1. Na3Sc3Ag6AsP5 (space group P3, No. 143): DFT-PBE density 5.331 g/cc, nearest-neighbor distance averaged over all atoms 2.672 Å, cell parameter a 6.821 Å, c lattice constant 8.355 Å, average distance from As to its 9 nearest neighbors 2.859 Å, average distance from P to its 9 nearest neighbors 2.788 Å